crystal & space group & system & functional & remark & result \\
\hline
tetragonal Al2TiGe & I4/mmm, #139 & (114) surface plane & RPBE & - & RPBE E_ad(OH) -0.96 eV; RPBE-calculated chlorine adsorption energy ΔE_Cl* -1.06 eV; RPBE adsorption energy of Cl relative to that of OH -0.10 eV \\
trigonal PbPt8 & P-31m, #162 & - & DFT-r2SCAN & - & G 37 GPa; Young's modulus 106 GPa \\
trigonal Mo3ZrO8 & P3m1, #156 & (0001) surface plane & DFT-r2SCAN & perhaps lowered by a distortion & surface energy σ 1.61 J m⁻² \\
orthorhombic Sc4HfSiO20As4 & Imma, #74 & (011) surface plane & DFT-r2SCAN & - & surface energy σ 0.88 J m⁻² \\
cubic Cd4B6O13 & I-43m, #217 & - & DFT-HSE06 & - & calculated energy gap 4.20 eV \\
CaHg2ZnTe4 & I-42m & - & r2SCAN+rVV10 & - & formation enthalpy -0.58 eV atom⁻¹ \\
orthorhombic CoTa & Pnma, #62 & - & DFT-r2SCAN & - & magnetization M 0.00 μB/atom \\
cubic BiPbPt & F-43m, #216 & - & r2SCAN+rVV10 & - & mean atomic volume 25.6 Å³/atom \\
hexagonal GdCsO2 & P6_3/mmc, #194 & - & DFT-HSE06 & - & calculated energy gap 4.21 eV \\
rhombohedral Au3PtTa2Ti4C4 & R-3m, #166 & - & DFT-r2SCAN & - & magnetization M 0.00 μB/atom \\
triclinic Ta24Tl3S16 & P-1, #2 & - & DFT-r2SCAN & - & volumetric mass density 10.69 g/cm^3; energy above the lowest-energy combination of other phases 37 meV per atom; E_coh per atom 6.47 eV atom⁻¹; total DOS at the Fermi energy 0.19 per eV per atom \\
orthorhombic Nb8BaO14 & Pbam, #55 & interstitial H & the study of a defect (r2SCAN, against HSE06's band edges) & - & defect formation energy for a midgap Fermi level, minimized over the allowed atomic chemical potentials -0.26 eV \\
Al32AsP31 & Pm & - & DFT-r2SCAN & - & volumetric mass density 2.38 g/cm^3; energy above the lowest-energy combination of other phases 37 meV per atom; E_coh per atom 4.19 eV atom⁻¹ \\
HgCdNb2O7 & Ima2 & (001) surface & DFT-r2SCAN & may be polar & surface energy σ 1.17 J m⁻² \\
monoclinic HgAuTaTi2C2 & P2/m, #10 & (001) surface plane & DFT-r2SCAN & - & adsorption energy of intact H2O (r²SCAN) -0.29 eV \\
Nowotny–Juza MgLiAs & - & - & r2SCAN+rVV10 & - & incompressibility 52 GPa \\
orthorhombic GaSr4NaAs2Te3 & Cccm, #66 & (100) surface plane & r2SCAN+rVV10 & - & surface energy σ 0.50 J m⁻² \\
hexagonal ErCl2 & P6_3/mmc, #194 & - & DFT-HSE06 & 4f levels left out & calculated smallest direct gap 1.35 eV \\
rhombohedral Ga13Cs3As10 & R-3, #148 & - & DFT-HSE06 & - & calculated smallest direct gap 1.19 eV \\
Sr4Be4Ge19 & I-43m & (111) surface & DFT-r2SCAN & may be polar & surface energy σ 0.96 J m⁻² \\
orthorhombic Al3ScC3 & Pnma, #62 & - & G0W0@r2SCAN & - & calculated lowest direct energy gap at the G0W0 level including spin–orbit interaction 1.13 eV; calculated G0W0+SOC direct–fundamental gap difference 0.09 eV \\
orthorhombic Mn2WB4 & Immm, #71 & - & DFT-PBEsol & - & volumetric mass density 9.59 g/cm^3; energy above the lowest-energy combination of other phases 15 meV per atom; total DOS at the Fermi energy 0.32 per eV per atom \\
Bi4AuMo2ReO16 & P1 & - & DFT-r2SCAN & - & volumetric mass density 7.98 g/cm^3; energy above the lowest-energy combination of other phases 32 meV per atom; E_coh per atom 4.80 eV atom⁻¹ \\
orthorhombic CdY2Se4 & Imma, #74 & (121) surface plane & r2SCAN+rVV10 & - & surface energy σ 0.63 J m⁻² \\